Simulation summary

Formula & Symmetry & System & Method & Remark & Result \\
\hline
clean NiAl(110) slab & - & surface Al atom (bonded to 6 Ni and 2 Al, and to Cl of the adsorbate; 0.1 Å above the adsorbate-free surface's top heavy atom) beside intact adsorbed WOCl4, surface coverage 1.08 nm⁻² & PBEsol ΔSCF on r2SCAN+rVV10 geometries & its lab check passed, but had no case like this; partly dissociated, with a bond stretched by over 18%; its calibration, in a metal, may not carry over & core-level Al 2p3/2 binding energy (from the Fermi level, calibrated to one measured line) 72.82 eV \\
[In(H$_2$O)$_6$]³⁺(aq) + C$_5$H$_8$NO$_2$⁻(aq) ⇌ [In(C$_5$H$_8$NO$_2$)(H$_2$O)$_4$]²⁺(aq) + 2 H$_2$O & - & ligand, in any protonation state: L-prolinate & PBE0-D3(BJ)/SMD//B3LYP-D4 with 12 explicit outer waters & the same calculation in ωB97M-V/SMD missed its lab check; the method's mean absolute error on like measurements is 3.3 log units & log10 of the binding constant at 25 °C 10.5 \\
reaction Ni(EtCp)2* → Ni(cyclo[C(CHCH3)CHCHCHCH])(EtCp)* + H* on Ni/Si-terminated NiSi(111) precovered with 2.6 N(CH3)2 per nm² & - & slab cell with a surface area of 1.54 nm² & rev-vdW-DF2 & this method missed its lab check on clean surfaces' barriers & activation barrier from the adsorbed reactant 1.09 eV; energy of the transition state less that on the clean surface, both relative to the gas 0.68 eV \\
Si(100)-(2×1), with one H on each dimer atom & - & reaction Si-H* + SiH3(NiPr2) → Si-NiPr2* + SiH4 (ligand's swap with surface hydrogen), 1.18 nm² cell & HSE06-D3(BJ)//r2SCAN+rVV10 & not checked against measurements & adsorption energy before reaction (negative if bound) -0.58 eV; reaction energy (from the separated reactants to the separated products) 0.31 eV; reaction energy (from the separated reactants to the separated products, at the best site found) -0.39 eV; reaction energy (from the separated reactants to the adsorbed products, before desorption) 0.03 eV; desorption energy of the gaseous product 0.28 eV \\
sapphire (Al$_2$O$_3$) & - & C$_\text{O}$-Ge$_\text{Al}$ associate, charge 0, spin 1/2, about C1 symmetry, nucleus: C with 1 Ge at 1.83 Å and 3 Al at 1.91 to 2.03 Å, part of the defect and with the most spin & r2SCAN on HSE06 geometries & in a test radical the isotropic part was over 25% off the all-electron value & isotropic ¹³C hyperfine coupling a 99.7 MHz; axial ¹³C hyperfine coupling b (A∥ = a + 2b) 68.4 MHz \\
pristine (110) facet of rutile-phase GeO$_2$ & - & etch step CHF3(g) → CHF2 (on 1 O) + F (on 1 Ge) (CHF3 breaking its C-F bond), A$_{cell}$ = 1.07 nm² & r2SCAN+rVV10 & not checked against measurements; sensitive to the slab's thickness & adsorption energy before reaction (negative if bound) -0.69 eV; reaction energy (from the separated reactants to the product) -1.71 eV \\
amorphous oxide with a metal composition of In:Ga:Zn = 3:2:1 & - & O atom (bonded to 1 In, 1 Ga and 1 Zn; 3.64 Å from the defect) at an O vacancy holding one H (charge -1; as H on metal; the missing O was bonded to 1 In, 2 Ga and 1 Zn; nearest metals Ga at 1.8 Å, Ga at 2.2 Å, In at 2.5 Å, Ga at 3.0 Å and Zn at 3.2 Å) & DFT (r2SCAN) & not checked against measurements; a learned potential made the glass; it may ionize in a larger cell; metals trap two of the electrons, and in HSE06 such forms are almost never as stable as charge +1; includes a lasting rearrangement of the glass; without the cell's charged background, about 0.2 eV higher per unit of positive charge; with the core hole its sign may differ & initial-state O 1s binding-energy shift (relative to its element's mean in the defect-free film) -0.46 eV; initial-state O 1s binding-energy shift (relative to the same atom without the defect) -0.28 eV \\
cubic ZrN & Fm$\bar{3}$m & Pd$_\text{Zr}$, rich limits from the elemental reference phases or the onset of spontaneous vacancy formation, neglecting secondary compound phases & PBEsol on r2SCAN geometries & not checked against measurements & solution energy (Zr-rich, Pd from bulk Pd) 4.33 eV; solution energy (N-rich, Pd from bulk Pd) 1.36 eV \\
metal-ferroelectric-metal stack of (001)-oriented P4mm PbTiO$_3$ and Cu(001) electrodes at zero bias & - & 16 cation layers, TiO$_2$ below, PbO above, fcc Cu lattice-matched to the film, abrupt interfaces, monodomain, polarization oriented toward the top interface, numbering from the bottom interface (P points away from it) & r2SCAN+rVV10 & not checked against measurements; the electrode is strained by up to 8.7% & out-of-plane polar cation-anion offset in cation plane 7 0.31 Å; out-of-plane polar cation-anion offset in cation plane 8 0.41 Å; out-of-plane polar cation-anion offset in cation plane 9 0.31 Å; out-of-plane polar cation-anion offset in cation plane 10 0.41 Å; out-of-plane polar cation-anion offset in cation plane 11 0.31 Å; out-of-plane polar cation-anion offset in cation plane 12 0.41 Å \\
the reaction W((CH3)3CN)2(N(CH3)2)2(g) + NH3(g) → W(s) + 5 HCN(g) + 7 CH4(g) & - & - & optB88-vdW//rev-vdW-DF2 & this method missed its lab check, putting depositions too far uphill & electronic reaction energy 5.80 eV; reaction free energy with each gas at 1 bar (200 °C) -2.21 eV; reaction free energy with each gas at 1 bar (300 °C) -3.68 eV; reaction free energy with each gas at 1 bar (400 °C) -5.13 eV \\
Al$_{0.75}$Sc$_{0.25}$N, layered hexagonal, buckling suppressed by constraint, cation-site dopants Mg (2.08%) and Zr (2.08%) & - & fully relaxed, single Al$_{34}$Sc$_{12}$ZrMgN$_{48}$ SQS & r2SCAN+rVV10 & - & effective coordination number of Zr 4.9; mean bond length of Zr 2.093 Å; effective coordination number of N 4.5; mean bond length of N 2.002 Å \\
monoclinic ZrO$_2$ & P2$_1$/c & Ti$_\text{Zr}$-O$_\text{i}$ associate, charge +2, atom: Zr with 8 O at 2.08 to 2.69 Å, 2.7 Å from the defect & PBEsol ΔSCF on r2SCAN geometries & such values missed their lab check, which had only other elements & core-level Zr 3d binding-energy shift (relative to the perfect crystal) 0.36 eV \\
Si$_{0.5}$Ge$_{0.5}$(100) with every dimer's Si capped by OH and its Ge by H, the OH groups on alternate sides of the row & - & band of the Ge-H stretch of GeH bonded to three Si (one mode per cell) at the reacting site before the step O-H* + MoO2Cl2 → O-MoO2Cl* + HCl, 1.2 nm² per periodic cell & DFT (PBEsol) & one random arrangement of the alloy & mean length of the stretching bonds 1.551 Å \\
amorphous GeS2 & - & one CH4 molecule, at one cell's bottleneck, in a ring of 12 Ge and 12 S atoms, centred 2.61 Å from the nearest atom of the undisturbed glass, closest contact H to S 2.55 Å, at the transition state & r2SCAN+rVV10 & a learned potential made the glass & Bader charge of the molecule -0.02 e; longest bond length in the molecule 1.093 Å; largest displacement of an atom of the glass 0.56 Å; strain energy of the glass 0.25 eV \\
gaseous SnHBr & - & name: bromohydridotin & binary-encounter-Bethe (BEB) theory on Hartree-Fock orbitals with an ωB97M-V threshold & this method missed its lab check & peak total electron-impact ionization cross section 9.13 Å² \\
the bcc Mo(110) / ThSi2-type LaSi2(100) junction & - & listed from the bottom up, matched at 26:3 surface cells, strained by up to 1.4%, each crystal's close-packed rows turned from the last one's by 7° & DFT (r2SCAN) & an idealized interface; a layer is distorted or partly rebuilt; a lower structure may exist & net Bader charge per area of the lower Mo 0.5 e/nm²; net Bader charge per area of the upper LaSi2 -0.5 e/nm² \\
bare anatase TiO2(101) & - & F atom (bonded to Ti of the surface) of reacted SiF4 (split into F3Si (on O and Ti) and F (on Ti)), coverage 0.86 per nm² & r2SCAN ΔSCF on r2SCAN+rVV10 geometries & not checked against measurements; other products may be lower & core-level F 1s binding-energy shift (relative to F bonded to Si in gaseous SiF4) -5.21 eV; initial-state part of the F 1s shift (relative to F bonded to Si in gaseous SiF4) -1.76 eV; final-state (screening) part of the F 1s shift (relative to F bonded to Si in gaseous SiF4) -3.45 eV \\
cubic Y$_2$O$_3$ & - & Al$_\text{Y}$-Va$_\text{O}$ associate, charge -2, on the Y site with 6 O at 2.25 to 2.33 Å, atom: Al with 2 O at 1.83 Å, part of the defect & HSE06 ΔSCF on r2SCAN geometries & such values missed their lab check, which had only other elements & core-level Al 2p binding-energy shift (relative to Al on Y's site at charge 0) -2.52 eV \\
hydroxylated ($\bar{1}$11) face of monoclinic-phase HfO$_2$ with singly coordinated OH at 2.3 nm⁻² and bridging OH at 2.3 nm⁻² & - & band of the bend of CH bonded to two C and Ru (mixed with the C-C stretch of CH bonded to two C and Ru; the 3rd highest in wavenumber of 4 such; 3 modes per cell) at the reacting site after the step O-H* + Ru(EtCp)(dmpd) → O-Ru(EtCp)* + Hdmpd (dmpd = 2,4-dimethylpentadienyl), 1.3 nm² per periodic cell & r2SCAN+rVV10 & not checked against measurements; the product may have lower forms & infrared intensity (per cell, field normal to the surface) 4.2 km/mol \\
bare Ru(0001) & - & band of the symmetric C-H stretch of CH3 bonded to three Ru (one mode per cell) at the reacting site after the step OMe* → O* + CH3* (earlier: OMe is adsorbed alone), 1.0 nm² cell & r2SCAN+rVV10 & the product may have lower forms & mean length of the stretching bonds 1.116 Å; Cartesian force constant between the bond's two atoms (along the bond) 24.8 eV/Å² \\
SiMe4 adsorbed on GaN(0001), with OH on three in four of the top Ga atoms and H2O on the rest & - & adsorbed without dissociation, 0.95/nm² & ωB97M-V//r2SCAN+rVV10 & not checked against measurements; the slab has an unscreened polarization field; the surface is metastable, as it has a lower form & adsorption energy (negative if bound) -0.39 eV \\
cubic RuAl & Pm$\bar{3}$m & I$_\text{i}$, another low site, I takes a site of Al and pushes that atom out, I next to 7 Ru and 5 Al, host Al/Ru displaced off the lattice sites, 0.13 Å from the nearest ideal Al site & DFT (r2SCAN) & not checked against measurements; the lowest interstitial has a host atom off its site, which may take a high barrier to reach; the small cell strains the interstitial, raising its energy & relative energy (above r2SCAN's most stable site, which has I next to 8 Ru and 5 Al, host Al displaced off the lattice sites; without zero-point energy) 0.00 eV \\
SiGe (F-43m) at 6.25% V occupancy of the Ge site (1.5×10²¹ V atoms per cm³) & - & ordered alloy, periodically repeated neutral dopants, lattice constants fixed at the undoped r2SCAN values, no SOC & HSE06 on r2SCAN geometries & not checked against measurements; unreliable, as the coarse k-mesh may polarize the carriers falsely; its carriers are neither clearly free nor bound & magnetic moment per dopant 3 μB; magnetic moment on V 2.33 μB; magnetic moment on V's neighbors -0.01 μB \\
tetragonal ZrSiO$_4$ & I4$_1$/amd & Va$_\text{O}$-H$_\text{i}$ associate, Cs geometry, charge q = +1 & PBEsol at r2SCAN's lattice & the H fills the vacancy & bond length H-Si (at the defect) 1.544 Å \\
product complex of the gas-phase ligand exchange ScCp3 + AlCl3 → ScCp2Cl + AlCpCl2 & - & spin multiplicity 1 & PW6B95-D3(BJ)//ωB97X-D3(BJ) & not checked against measurements & enthalpy at 298 K relative to the separated reactants -178.5 kJ/mol \\
bare Mo(110) surface & - & band of the antisymmetric Mo-C stretch of CH2 bonded to three Mo (one mode per cell) at the reacting site after the step Me* → CH2* + H* (earlier: Me is adsorbed alone), 1.1 nm² per periodic cell & r2SCAN+rVV10 & such values missed their lab check in r2SCAN+rVV10; the product may have lower forms & harmonic wavenumber 384 cm-1; harmonic wavenumber with D in place of H 346 cm-1 \\
the gas-phase reaction WH2Cp2 → WH2Cp + Cp & - & - & a collision-limit estimate on r2SCAN-D4//PBE0-D3(BJ) with Lindemann falloff & not checked against measurements; a ground state's spin is unsure; the products need a change of spin & log10 of an upper bound on the rate constant in s⁻¹ (300 °C, in 100 Pa of N2) -23.0 \\
amorphous Al$_2$O$_3$ film on amorphous InGaZnO$_4$ & - & added F atom (bonded to 3 Al at 1.92 to 2.08 Å; 1.3 Å into the amorphous Al2O3 from the interface) at W on Ga's site with added F (charge +2; at the interface) in a stack & PBEsol ΔSCF on HSE06 geometries & atoms' shifts narrowly missed their lab check; one small model of the interface; includes a wider rearrangement of the stack; atoms move off their sites & core-level F 1s binding energy (on a scale that puts the mean O 1s line of the amorphous Al2O3 at 531 eV, calibrated to one measured line of each element) 686.49 eV \\
amorphous Ga-Zn oxide (Ga:Zn = 2:1) & - & O atom (neighbours Ga at 1.90 Å (which has 5 O), Zn at 1.99 Å (4 O), Zn at 2.01 Å (4 O), Zn at 2.03 Å (4 O)), defect-free, quenched sample 6, 1 eV broadening, energy scale calibrated to ZnO's measured peak & r2SCAN with half a core hole & not checked against measurements; a learned potential made the glass & peak cross-section of the O K-edge absorption (1st of 2 peaks) 1.29 Mb; peak cross-section of the O K-edge absorption (2nd of 2 peaks) 0.73 Mb \\
the reaction Sc(N(CH3)2)3* + H* → Sc(N(CH3)2)2* + HN(CH3)2* on Sc/Si-terminated ScSi(010) (axes c < a < b) & - & - & harmonic transition-state theory on optB88-vdW//rev-vdW-DF2 & the same calculation in rev-vdW-DF2 missed its lab check on barriers; the saddle is only one stage's, and another may be higher; DFT didn't follow the whole path & log10 of the forward rate constant in s⁻¹ (200 °C, per site at unit coverages) -8.7; log10 of the forward rate constant in s⁻¹ (300 °C, per site at unit coverages) -5.0; log10 of the forward rate constant in s⁻¹ (400 °C, per site at unit coverages) -2.3; log10 of the backward rate constant in s⁻¹ (300 °C, per site at unit coverages) 7.3 \\
4H-SiC & - & P$_\text{C}$-C$_\text{i}$ associate, C(h) site, total magnetization 0 μ_B (q = +1) and 1 μ_B (q = 0) & DFT (r2SCAN) & may be a broken-symmetry spin state; it has rearranged away from the named sites; the carrier moves to other atoms on the way, and a lower barrier may exist; such barriers missed their lab check, and real ones can be far lower & classical capture barrier from the configuration-coordinate curves (hole capture at charge 0) 0.44 eV \\
carbon-doped polar orthorhombic Hf$_{0.5}$Zr$_{0.5}$O$_2$ (space group Pca2_1), C on 3.12% of anion sites, compensating V_O on 3.12% of O sites & - & fully relaxed, single Hf$_{16}$Zr$_{16}$C$_2$O$_{60}$ SQS & r2SCAN+rVV10 & not checked against measurements & mean optical permittivity 5.15 \\